Ti2N (space group P4_2/mnm, #136), V_N–F complex, F coordinated by 6 Ti, vacancy formation energy included, F referenced to F2 gas and removed N to elemental N
functional: DFT-r2SCAN
remark: not checked against measurements
energy of solution ΔE_sol (ZPE not included): 0.91 eV
E_sol (with ZPE): 0.94 eV

W (space group Im-3m, #229), O–vacancy complex, O coordinated by 5 W, vacancy formation energy included, O referenced to gas-phase O2
functional: r²SCAN+rVV10 on rescaled r²SCAN geometries
remark: not checked against measurements
energy of solution ΔE_sol (ZPE not included): 1.11 eV
zero-point-corrected dissolution energy (zero-point term from r²SCAN): 1.13 eV

HfN (space group Fm-3m, #225), Ru_N defect
functional: RPBE on r²SCAN geometries
remark: not checked against measurements
E_sol(Ru) vs. bulk Ru and N2: 6.50 eV

WN (space group Pm-3m), Ag on N's site
functional: optB86b-vdW on r²SCAN geometries
remark: not checked against measurements
E_sol(Ag) vs. bulk Ag and N2: 5.37 eV

W2N (space group I4_1/amd, #141), Ta_i defect
functional: RPBE on r²SCAN geometries
remark: not checked against measurements; the host's order may not be its lowest; it pushes an atom of W off its site
Ta defect formation energy (reference: elemental bulk Ta): 7.09 eV

NbC (space group Fm-3m), Co on C's site
functional: optB86b-vdW on r²SCAN geometries
remark: not checked against measurements
Co impurity formation energy, referenced to bulk Co and diamond: 2.42 eV

Ta (space group Im-3m, #229), Si_i defect
functional: optB86b-vdW on r²SCAN geometries
remark: not checked against measurements
Si defect formation energy (reference: elemental bulk Si): 2.55 eV

AlRu (space group Pm-3m, #221), Si_Al defect, Δμi ≤ 0 and vacancy E_f ≥ 0 as the only bounds on the rich limits, no limits from other compounds
functional: PBEsol on r²SCAN geometries
remark: not checked against measurements
dissolution energy of Si from bulk Si (Ru-rich): -1.88 eV
dissolution energy of Si from bulk Si (Al-rich): -0.63 eV

amorphous ZrO2, one N2 molecule, at one cell's lowest site, centred 2.19 Å from the nearest atom of the undisturbed glass, closest contact N to O 2.28 Å
functional: r²SCAN on r²SCAN+rVV10 geometries
remark: not checked against measurements; a learned potential made the glass; for the intact gas, which may also react with the glass
E(host + dissolved gas) − E(host) − E(free gas): 1.56 eV

TaC (space group Fm-3m, #225), V_Ta–H complex, H coordinated by 1 C, vacancy formation energy included, H referenced to H2 gas and removed Ta to elemental Ta
functional: PBEsol on rescaled r²SCAN geometries
remark: not checked against measurements
energy of solution ΔE_sol (ZPE not included): 4.28 eV
zero-point-corrected dissolution energy (zero-point term from r²SCAN): 4.40 eV

Al3Ti (space group I4/mmm, #139), N_i defect, most stable position, N coordination: 4 Al + 2 Ti, N precursor: NH3, by-product: H2
functional: DFT-r2SCAN
remark: not checked against measurements
energy of solution ΔE_sol (ZPE not included): 0.10 eV
E_sol (with ZPE): -0.34 eV

AlCo (space group Pm-3m, #221), V_Co–B complex, B coordinated by 8 Al and 6 Co, vacancy formation energy included, B referenced to α-rhombohedral boron and removed Co to elemental Co
functional: DFT-r2SCAN
remark: not checked against measurements; run without spin, though r2SCAN would give the crystal moments
energy of solution ΔE_sol (ZPE not included): 3.02 eV

Al2Cu (space group I4/mcm, #140), I_i defect, energetically most favorable site, I supplied by HI precursor, H2 given off
functional: r²SCAN+rVV10 on rescaled r²SCAN geometries
remark: not checked against measurements; the small cell strains the interstitial, raising its energy
energy of solution ΔE_sol (ZPE not included): 4.49 eV
zero-point-corrected dissolution energy (zero-point term from r²SCAN): 4.51 eV

BPSG (Si28B6P4O75 model, Si:B:P = 14:3:2), one NH3 molecule, lowest-energy solute site in one amorphous cell, centred 2.04 Å from the nearest atom of the solute-free host, minimum solute–host separation r(N–B) = 1.61 Å
functional: r²SCAN on r²SCAN+rVV10 geometries
remark: not checked against measurements; the glass is a bond-switching model
E(host + dissolved gas) − E(host) − E(free gas): -1.23 eV

Ru (space group P6_3/mmc, #194), N_i defect, minimum-energy position, CN = 6 (N–Ru), via dissociation of NH3 into dissolved N and free H2
functional: DFT-r2SCAN
remark: this method missed its lab check on heats of solution
energy of solution ΔE_sol (ZPE not included): 2.82 eV
E_sol (with ZPE): 2.39 eV

Pd2Si (space group P-62m, #189), V_Si–O complex, the lowest of the inequivalent Si sites, O next to 1 Si, host Si displaced off the lattice sites, including the vacancy's formation, O taken from H2O with release of H2, removed Si referred to the pure element
functional: DFT-r2SCAN
remark: not checked against measurements
energy of solution ΔE_sol (ZPE not included): 3.61 eV
E_sol (with ZPE): 3.36 eV

carbon-doped oxide (SiCOH) with one CH3 per Si (amorphous Si22C22O33H66 model), one Xe atom, lowest-energy solute site in one amorphous cell, centred 1.97 Å from the nearest atom of the solute-free host, minimum solute–host separation r(Xe–H) = 3.03 Å
functional: r²SCAN on r²SCAN+rVV10 geometries
remark: not checked against measurements; the glass is a bond-switching model
E(host + dissolved gas) − E(host) − E(free gas): 0.07 eV

interstitially incorporated Ru in amorphous In2O3, q = 0, average of the lowest-energy sites of the cells
functional: HSE06 on r²SCAN geometries
remark: not checked against measurements; a learned potential made the glass; charge or spin leaves the guest in some cells; an electronic state is unsure
E_sol (ref. free Ru atom): -4.57 eV

TaTiN2 (space group I4_1/amd, #141), Co_Ta defect, chemically ordered alloy
functional: RPBE on r²SCAN geometries
remark: not checked against measurements
dissolution energy of Co with elemental bulk Co and Ta as reference states: 2.02 eV

interstitially incorporated Mo in amorphous Ru80P20, starting positions at the largest voids, after relaxation, mean over sites
functional: RPBE on r²SCAN geometries
remark: not checked against measurements; a learned potential made the glass
solution energy with respect to elemental bulk Mo: 0.26 eV
saddle-point solution energy of the lowest-barrier hop vs. bulk Mo: 1.63 eV

an extra Cu atom in organosilicate glass (SiCOH) with two methyl groups to three Si, charge +2, Fermi level at mid-gap, mean over cells' lowest sites
functional: HSE06 on r²SCAN geometries
remark: not checked against measurements; the glass is a bond-switching model
E_sol (ref. free Cu atom): 1.53 eV

hydrogenated a-Si containing 10 atomic percent hydrogen (represented by H12Si108), one HF molecule, most stable site in a single supercell, center 2.43 Å from the nearest unperturbed host atom, shortest guest–host distance d(H–H) = 1.60 Å
functional: rev-vdW-DF2 on r²SCAN+rVV10 geometries
remark: not checked against measurements; a learned potential made the glass; for the intact gas, which may also react with the glass
E(host + dissolved gas) − E(host) − E(free gas): -0.39 eV

interstitially incorporated P in amorphous Ti42C17N41, starting positions at the largest voids, after relaxation, mean over sites
functional: DFT-r2SCAN
remark: not checked against measurements; a learned potential made the glass
solution energy with respect to elemental bulk P: 0.42 eV

amorphous Al2SiO5, one N2 molecule, at one cell's lowest site, centred 2.71 Å from the nearest atom of the undisturbed glass, closest contact N to Al 2.34 Å
functional: r²SCAN on r²SCAN+rVV10 geometries
remark: not checked against measurements; a learned potential made the glass
E(host + dissolved gas) − E(host) − E(free gas): -0.09 eV

interstitially incorporated Au in amorphous Zr61Ni39, starting positions at the largest voids, after relaxation, mean over sites
functional: RPBE on r²SCAN geometries
remark: not checked against measurements; a learned potential made the glass
solution energy with respect to elemental bulk Au: -0.76 eV
saddle-point solution energy of the lowest-barrier hop vs. bulk Au: 0.09 eV

an extra Cu atom in amorphous La2O3, charge -1, Fermi level at mid-gap, mean over cells' lowest sites
functional: r²SCAN+rVV10 on r²SCAN geometries
remark: not checked against measurements; a learned potential made the glass; the glass settled further in some cells
solution energy with respect to elemental bulk Cu: 2.02 eV
E_sol (ref. free Cu atom): -2.12 eV

interstitially incorporated Zn in amorphous TiN, starting positions at the largest voids, after relaxation, mean over sites
functional: RPBE on r²SCAN geometries
remark: not checked against measurements; a learned potential made the glass
solution energy with respect to elemental bulk Zn: 1.54 eV

interstitial Zn atom in normal-density a-SiO2 generated by bond switching, charge state q = +2, electron chemical potential at midgap, average over the cells' most stable sites
functional: DD-PBE0 on r²SCAN geometries
remark: not checked against measurements; the glass is a bond-switching model
E_sol (ref. free Zn atom): 0.15 eV

ScAl3 (space group Pm-3m, #221), Ga_Sc defect, Δμi ≤ 0 and vacancy E_f ≥ 0 as the only bounds on the rich limits, no limits from other compounds
functional: PBEsol on r²SCAN geometries
remark: not checked against measurements
dissolution energy of Ga from bulk Ga (Al-rich): 0.81 eV
dissolution energy of Ga from bulk Ga (Sc-rich): 2.70 eV

interstitially incorporated W in amorphous Cu50Ta50, starting positions at the largest voids, after relaxation, mean over sites
functional: PBEsol on r²SCAN geometries
remark: not checked against measurements; a learned potential made the glass
solution energy with respect to elemental bulk W: 1.22 eV
saddle-point solution energy of the lowest-barrier hop vs. bulk W: 2.48 eV

densified non-crystalline SiO2, one NH3 molecule, lowest-energy solute site in one amorphous cell, centred 2.07 Å from the nearest atom of the solute-free host, minimum solute–host separation r(H–O) = 1.91 Å
functional: r²SCAN on r²SCAN+rVV10 geometries
remark: not checked against measurements; the glass is a bond-switching model
E(host + dissolved gas) − E(host) − E(free gas): -0.52 eV

extra La atom in organosilicate glass (SiCOH) with CH2 as a quarter of its bridges, charge state q = +1, electron chemical potential at midgap, average over the cells' most stable sites
functional: DD-PBE0 on r²SCAN geometries
remark: not checked against measurements; the glass is a bond-switching model
E_sol (ref. free La atom): -4.40 eV